Computed values

monoclinic silver copper chloride (Ag₃Cu₂Cl₅) in C2/m, #12 | DFT-PBEsol | mean atomic volume: 21.2 Å^3/atom